{"compound": "2H-copper indium oxide", "space_group": "P6₃/mmc, hexagonal", "method": "DFT (PBEsol)", "remark": "doubtful", "CTE ∥ c at 300 K [ppm/K]": 2.052}
{"compound": "orthorhombic ordered Hf₀.₅Ti₀.₅B₂", "space_group": "Pmmm, orthorhombic", "method": "DFT (PBEsol)", "volume [Å³/atom]": 9.1}